First-principles data

## fcc Cu(111) contact on monoclinic LaNbO₄(010)
r²SCAN+rVV10 with HSE06 band edges results
remark: this method failed a lab check: a barrier's change between two metals on one substrate
electron barrier: 0.989 eV
hole barrier: 4.27 eV

## CaCu5-type YCo₅(112̄1) contact on orthorhombic AlTaO₄(010)
r²SCAN+rVV10 with HSE06 band edges results
remark: this method failed a lab check: a barrier's change between two metals on one substrate
electron barrier: 0.941 eV
hole barrier: 4.04 eV

## α-Al(100) contact on zircon-type HfSiO₄(101), fit 3
r²SCAN+rVV10 with HSE06 band edges results
remark: this method failed a lab check: a barrier's change between two metals on one substrate
electron barrier: 2.97 eV
hole barrier: 4.32 eV

## Mo(110) on ZrSiO4(100) (zircon structure)
r²SCAN+rVV10 with HSE06 band edges results
electron barrier: 1.91 eV